Simulation summary

Calculations on Dy₂O₂(CO₃) [Cmcm, #63] with DFT-r2SCAN yield a shear modulus G of 60 GPa and an elastic modulus of 158 GPa. With r²SCAN+rVV10, we obtain for ZnSnBiAs [R3m, #160] a shear modulus G of 14 GPa and an elastic modulus of 39 GPa. Calculations on LaHg₂Te [Cmcm, #63] with r²SCAN+rVV10 yield a shear modulus G of 19 GPa and an elastic modulus of 50 GPa. Calculations on HfTi3N4 [Cmmm] with DFT-r2SCAN yield a shear modulus G of 190 GPa and an elastic modulus of 467 GPa.